DFT results

initially bare monoclinic HfO2(-111), after replacing 1.5 O per nm² by 2 F each, removal of one surface atom as HfF4(g), 1.31 nm² cell by HSE06//r²SCAN+rVV10 (remark: not checked against measurements; an upper bound) -> removal energy at the easiest site found, with any ligands taken from the surface 6.85 eV
rearranged form of fluorinated rutile TiO2(110), with terminal F and bridging F, after replacing 1.7 O per nm² by 2 F each, removal of one surface atom as TiF4(g), 1.15 nm² cell by rev-vdW-DF2//r²SCAN+rVV10 (remark: not checked against measurements; a rebuilt layer, which a real surface needn't reach; an upper bound; sensitive to the slab's thickness) -> removal energy at the easiest site found, with any ligands taken from the surface 2.01 eV
Si0.5Ge0.5(100), with OH on each dimer's Si and H on its Ge, on alternate sides of the row, after replacing 2.4 OH per nm² by F, removal of one surface atom as SiF(g), 1.23 nm² cell by RPBE//r²SCAN+rVV10 (remark: not checked against measurements; an upper bound; one random arrangement of the alloy) -> removal energy at the easiest site found, with any ligands taken from the surface 4.56 eV
InGaZnO$_{4}$ (amorphous, initially bare) after 2-for-1 substitution of Br for O at 3.4 O sites per square nanometer, removal of one surface atom as InBr3(g), 1.16 nm² supercell by RPBE//r²SCAN+rVV10 (remark: not checked against measurements; a rebuilt layer, which a real surface needn't reach; an upper bound; one patch of a glass that a learned potential made) -> removal energy at the easiest site found, with any ligands taken from the surface 1.65 eV
Br-exchanged Si(111):H (one H per top Si atom) with 7.8 H per nm² converted to Br, removal of one surface atom as SiBr2(g), 1.15 nm² supercell by rev-vdW-DF2//r²SCAN+rVV10 (remark: not checked against measurements; an upper bound; its electronic state is in doubt) -> removal energy at the easiest site found, with any ligands taken from the surface 5.04 eV
Cl-covered Cu(110) at a coverage of 16.7 Cl atoms/nm², starting from the clean surface, removal of one surface atom as CuCl2(g), 0.72 nm² supercell by r²SCAN+rVV10 (remark: not checked against measurements; a rebuilt layer, which a real surface needn't reach; an upper bound) -> removal energy at the easiest site found, with any ligands taken from the surface 2.62 eV
surface formed by adsorbing HF on bare MgO(100) at an areal density of 2.8 nm⁻², removal of one surface atom as H2O(g), 1.41 nm² supercell by HSE06//r²SCAN+rVV10 (remark: not checked against measurements; a rebuilt layer, which a real surface needn't reach; an upper bound) -> removal energy at the easiest site found, with any ligands taken from the surface 1.83 eV
F adsorbed on clean NiAl(110), coverage 4.3 nm⁻², removal of one surface atom as Ni(g), 0.92 nm² supercell by r²SCAN+rVV10 (remark: not checked against measurements; a rebuilt layer, which a real surface needn't reach; an upper bound) -> removal energy at the easiest site found, with any ligands taken from the surface 5.18 eV
clean p(2×2)-reconstructed Ge(100) surface with buckled dimers, removal of one surface atom as Ge(g), 1.28 nm² supercell by RPBE//r²SCAN+rVV10 (remark: not checked against measurements; an upper bound) -> removal energy at the easiest site found, with any ligands taken from the surface 4.04 eV
initially bare cubic TaN(100), after replacing 2.6 N per nm² by O, removal of one surface atom as NO(g), 0.77 nm² supercell by rev-vdW-DF2//r²SCAN+rVV10 (remark: not checked against measurements; a rebuilt layer, which a real surface needn't reach; an upper bound; r2SCAN+rVV10's magnetism here may be an artefact; the starting surface has a lower form) -> removal energy at the easiest site found, with any ligands taken from the surface 7.46 eV
(0001)-oriented AlN with NH$_{2}$ (θ = 0.75) and NH$_{3}$ (θ = 0.25) preadsorbed on separate top Al atoms, plus HF adsorbed at an areal density of 6.0 × 10¹⁴ cm⁻², removal of one surface atom as NH3(g), 1.00 nm² supercell by rev-vdW-DF2//r²SCAN+rVV10 (remark: not checked against measurements; an upper bound; the polar slab has an unscreened field) -> removal energy at the easiest site found, with any ligands taken from the surface 0.50 eV
O-covered Al(110) at a coverage of 13.3 O atoms/nm², starting from the clean surface, removal of one surface atom as AlO(g), 0.90 nm² supercell by RPBE//r²SCAN+rVV10 (remark: not checked against measurements; a rebuilt layer, which a real surface needn't reach; an upper bound) -> removal energy at the easiest site found, with any ligands taken from the surface 6.17 eV
hydroxylated α-Al2O3(0001), with 15.3 bridging OH per nm², after adsorbing 4.4 HF per nm², removal of one surface atom as AlF3(g), 1.37 nm² cell by RPBE//r²SCAN+rVV10 (remark: not checked against measurements; a rebuilt layer, which a real surface needn't reach; an upper bound) -> removal energy at the easiest site found, with any ligands taken from the surface 2.36 eV
surface obtained by adsorbing 1.5 HF per nm² on the bare (111) face of bixbyite-structured Y$_{2}$O$_{3}$, removal of one surface atom as H2O(g), 1.94 nm² supercell by RPBE//r²SCAN+rVV10 (remark: not checked against measurements; an upper bound) -> removal energy at the easiest site found, with any ligands taken from the surface 2.62 eV
HF adsorbed at 3.4 nm⁻² on fluorinated bixbyite In$_{2}$O$_{3}$(111) bearing 3.4 bridge-bonded F per nm², removal of one surface atom as H2O(g), 1.78 nm² supercell by r²SCAN+rVV10 (remark: not checked against measurements; a rebuilt layer, which a real surface needn't reach; an upper bound) -> removal energy at the easiest site found, with any ligands taken from the surface 1.45 eV
reconstructed clean β-Ga$_{2}$O$_{3}$(010) surface after adsorption of 15.3 HF molecules per nm², removal of one surface atom as H2O(g), 1.37 nm² supercell by RPBE//r²SCAN+rVV10 (remark: not checked against measurements; a rebuilt layer, which a real surface needn't reach; an upper bound) -> removal energy at the easiest site found, with any ligands taken from the surface 0.52 eV
4H-SiC(0001), with one H on each top Si atom, after replacing 6.1 H per nm² by F, removal of one surface atom as CF4(g), 0.98 nm² supercell by HSE06//r²SCAN+rVV10 (remark: not checked against measurements; an upper bound; on the hexagonally stacked one of this polytype's two terraces) -> removal energy at the easiest site found, with any ligands taken from the surface 15.71 eV
F-covered Mo(110) at a coverage of 10.7 F atoms/nm², starting from the clean surface, removal of one surface atom as Mo(g), 0.84 nm² supercell by rev-vdW-DF2//r²SCAN+rVV10 (remark: not checked against measurements; an upper bound) -> removal energy at the easiest site found, with any ligands taken from the surface 7.03 eV
initially clean (10-10) facet of wurtzite-phase ZnO with HF adsorbed to an areal density of 1.5 × 10¹⁴ cm⁻², removal of one surface atom as H2O(g), 1.34 nm² supercell by HSE06//r²SCAN+rVV10 (remark: not checked against measurements; an upper bound) -> removal energy at the easiest site found, with any ligands taken from the surface 1.88 eV
F-covered Ir(111) at a coverage of 7.9 F atoms/nm², starting from the clean surface, removal of one surface atom as IrF(g), 0.76 nm² supercell by rev-vdW-DF2//r²SCAN+rVV10 (remark: not checked against measurements; an upper bound) -> removal energy at the easiest site found, with any ligands taken from the surface 7.51 eV
rearranged amorphous SiO$_{2}$ with free OH groups after adsorption of 4.1 HCl/nm², removal of one surface atom as SiCl4(g), 1.45 nm² supercell by rev-vdW-DF2//r²SCAN+rVV10 (remark: not checked against measurements; a rebuilt layer, which a real surface needn't reach; an upper bound; one patch of a glass that a learned potential made) -> removal energy at the easiest site found, with any ligands taken from the surface 5.47 eV
hydroxylated rutile SnO2(110), with 4.7 terminal OH and 4.7 bridging OH per nm², after adsorbing 0.8 HCl per nm², removal of one surface atom as H2O(g), 1.29 nm² supercell by HSE06//r²SCAN+rVV10 (remark: not checked against measurements; an upper bound; sensitive to the slab's thickness) -> removal energy at the easiest site found, with any ligands taken from the surface 0.52 eV
H/diamond(100), coverage 23.7 H nm⁻², adsorbed on the clean 2×1 reconstruction with symmetric dimers, removal of one surface atom as CH3(g), 1.01 nm² supercell by HSE06//r²SCAN+rVV10 (remark: not checked against measurements; a rebuilt layer, which a real surface needn't reach; an upper bound; r2SCAN+rVV10's magnetism here may be an artefact) -> removal energy at the easiest site found, with any ligands taken from the surface 3.84 eV
Ru(0001)-(2×2)-O (0.25 ML, hcp sites) after adsorption of 7.9 F/nm², removal of one surface atom as RuOF4(g), 1.01 nm² supercell by RPBE//r²SCAN+rVV10 (remark: not checked against measurements; an upper bound) -> removal energy at the easiest site found, with any ligands taken from the surface 4.65 eV
β-Si$_{3}$N$_{4}$(0001) slab functionalized with F (6.0 nm⁻²) and NH (6.0 nm⁻²), with HF subsequently adsorbed at 4.0 nm⁻², removal of one surface atom as SiF4(g), 1.50 nm² supercell by r²SCAN+rVV10 (remark: not checked against measurements; a rebuilt layer, which a real surface needn't reach; an upper bound) -> removal energy at the easiest site found, with any ligands taken from the surface 2.33 eV